First-principles data

* MgTaPd2 (space group P4/mmm): DFT (r2SCAN) (remark: metallic, and in good metals electrons carry most of the heat) bulk over shear modulus 2.18, longitudinal sound speed 4.65 km/s, transverse sound speed 2.48 km/s, mean sound speed 2.77 km/s, Debye temperature 329 K, minimum lattice thermal conductivity 0.85 W/(m K)
* Hf2AlGe (space group P2_1/m): DFT (r2SCAN) electrons per atom (filled shells, Hf 5d) 3.2, band centre from the Fermi level (filled shells, Hf 5d) -2.07 eV, electrons per atom (filled shells, Al 3p) 2.3, band centre from the Fermi level (filled shells, Al 3p) -3.12 eV, electrons per atom (filled shells, Ge 4s) 1.2, band centre from the Fermi level (filled shells, Ge 4s) -9.59 eV
* ZnMnAs2O7 (space group P2_1/c): r2SCAN+U mean Bader basin volume (Zn) 9.3 Å³, mean Bader basin volume (Mn) 10.7 Å³, mean Bader basin volume (As) 7.3 Å³, mean Bader basin volume (O) 14.3 Å³
* Fe8Co2Ge (space group C2/m): DFT (r2SCAN) quadrupole coupling size (Ge) 21.8 MHz, highest NQR line (Ge) 3.59 MHz